Computed values

Formula  Case  Functional  Largest force drawing H back toward the surface [eV/Å]  H rise at F_max [Å]  Outgoing angle θ_out measured from the normal as the H gets clear of the surface [°]  in-plane kinetic energy of H on leaving the surface [eV]  Lattice kinetic energy as the departing H atom clears the slab [eV]  max atomic displacement (slab atoms, at the time of H escape) [Å]
H/Si(100)-(2×1) (1 H per dimer atom) + HCl (1.7 nm⁻²)  recoil ejection of H from the surface, PKA: H with 1 H–Si bond to the surface, depth from topmost atom: 0.56 Å, E_PKA = 3.701 eV, direction: outward normal, cell: 1.18 nm², temperature: 0 K, one trajectory  r²SCAN molecular dynamics  2.93  0.53  26  0.04  0.03  0.07